rev-vdW-DF2 on r²SCAN+rVV10 geometries predicts that one N atom interacting with a free-standing 1H-WS2 monolayer containing one V_S on its top face (remark: r2SCAN+rVV10 missed the one such barrier measured; a lower path may be missing; partly strain, at r2SCAN+rVV10's lattice constant) has an energy at the translocation transition state referenced to the gas-phase atom of 0.87 eV, an energy of the penetration transition state referenced to ½ N2 of 5.99 eV and a transmission transition-state energy referenced to the adsorbed atom on the undefected layer of 2.11 eV.
HSE06+rVV10 on r²SCAN+rVV10 geometries gives one Y atom on suspended single-layer 1H-MoTe2 with one O substituting for Te on the upper side (remark: the same calculation in r2SCAN+rVV10 missed its lab check) an energy of the transition state for crossing the sheet, with the free atom as zero of -1.81 eV and a transition-state energy of through-layer migration, adatom on the pristine layer as reference of 0.20 eV.
RPBE-D3(0) on r²SCAN+rVV10 geometries gives one P atom on free-standing monolayer h-BN with a single B vacancy whose 3 rim atoms are replaced by O (remark: r2SCAN+rVV10 missed the one such barrier measured; bonds of the sheet break open; partly strain, at r2SCAN+rVV10's lattice constant) an energy at the translocation transition state referenced to the gas-phase atom of 1.95 eV and a transmission transition-state energy referenced to the adsorbed atom on the undefected layer of 2.09 eV.
r²SCAN+rVV10 gives one S atom on free-standing graphene with a four-atom hole (one C and its three neighbours) (remark: r2SCAN+rVV10 missed the one such barrier measured; bonds of the sheet break open) an energy at the translocation transition state referenced to the gas-phase atom of -5.00 eV and a transmission transition-state energy referenced to the adsorbed atom on the undefected layer of -4.43 eV.
r²SCAN+rVV10 gives one H atom on free-standing monolayer h-BN with a single B vacancy whose 3 rim atoms are replaced by O (remark: not checked against measurements; roughly relaxed, and needn't be a minimum or a saddle) an energy versus the free atom at the pore neck of the widest channel of 0.92 eV.
RPBE on r²SCAN+rVV10 geometries predicts that single Re atom on Se-deficient freestanding monolayer 1T-PtSe2, with a closest pair of Se atoms removed from the top and bottom surfaces (remark: the same calculation in r2SCAN+rVV10 missed its lab check; may not be converged) has an energy of the transition state for crossing the sheet, with the free atom as zero of -3.56 eV.
rev-vdW-DF2 on r²SCAN+rVV10 geometries gives single In atom on suspended 1H-MoS2 monolayer with a nearest opposite-face pair of S vacancies at 4% biaxial tension (remark: the same calculation in r2SCAN+rVV10 missed its lab check; the saddle is unconfirmed) an energy of the transition state for crossing the sheet, with the free atom as zero of -0.66 eV and a transition-state energy of through-layer migration, adatom on the pristine layer as reference of 1.21 eV.